compound  symmetry  case  functional  remark  result
Ge4Sn4S2Te5Se  P2/m  +3% biaxial strain in the (001) plane  r2SCAN  -  lattice constant a 7.522 Å; lattice constant b 4.353 Å; density 5.803 g/cm³
LaCoPtSi2  P4/nmm  spins alternating (100) planes  HSE06  doubtful: it includes the strain energy of another functional's geometry  energy relative to the ferromagnetic start -165.8 meV per Co atom
AlB2-type PuB2  P6/mmm  +3% uniaxial strain along [0001], other dimensions held  r2SCAN  not the ground state  net magnetic moment 1.50 μB per atom
La2CoNiCu2Si4  P4mm  -  r2SCAN  -  computed band gap 0.00 eV
C8H28F6N2O4V2  P-1  at 1 GPa  LDA  -  largest spin moment on one atom 0.960 μB
Ca2Au2STeF2  P4mm  -  LDA  without LO-TO splitting  highest zone-center phonon frequency 323 cm⁻¹
PbSe2  Fm-3m  -  SCAN  doubtful: it includes the strain energy of another functional's geometry  formation energy 0.18 eV per atom
Ta5V3N8  Amm2  -  MACE-MPA-0 (machine-learned potential)  -  volume 9.9 Å³ per atom